Computed values

| crystal | system | functional | remark | monolayer formation energy per molecule from the uncoated substrate and the vapor (negative values favorable) [eV] |
|---|---|---|---|---|
| bare monoclinic HfO2(001) | ordered monolayer of the carboxylic acid C11H5F17O2 (R-COOH → RCOO* + H*, R = 1H,1H,2H,2H-perfluorodecyl, H* on a surface anion), 2.53 molecules per nm², 2 per cell | BEEF-vdW on rev-vdW-DF2 geometries | not checked against measurements; includes a rearrangement of the surface | -2.93 |